First-principles data

compound; symmetry; functional; onset of direct absorption at 1 per μm [eV]; computed onset above band gap [eV]; onset of direct absorption at 10 per μm [eV]; direct absorption at 589 nm [per μm]; efficiency of an ideal solar cell 0.5 μm thick by direct absorption [%]
CaAtBr; C2/m; r2SCAN shifted to the HSE06 gap+SOC; 3.92; 0.25; 4.35; 0.00; 0.1
CH3Br; Cmc2_1; r2SCAN+rVV10 shifted to the HSE06 gap; 6.06; 0.11; 6.52; 0.00; 0.0
BaSr2Hf2O7; I4/mmm; r2SCAN shifted to the HSE06 gap; 5.87; 0.71; 6.15; 0.00; 0.0
Na3InCr2S6; C2/m; r2SCAN shifted to the HSE06 gap; 2.89; 0.21; 3.10; 0.00; 5.4
Cs2(PF6)F2; C2/m; r2SCAN shifted to the HSE06 gap; 4.50; 0.10; 5.09; 0.00; 0.0
C12H21NO2; Cc; r2SCAN+rVV10 shifted to the HSE06 gap; 7.35; 0.14; 7.50; 0.00; 0.0
C9H16N3O2P; P21; r2SCAN+rVV10 shifted to the HSE06 gap; 5.33; 0.14; 5.75; 0.00; 0.0
KAlTiO4; P31c; r2SCAN shifted to the HSE06 gap; 6.20; 0.19; 6.24; 0.00; 0.0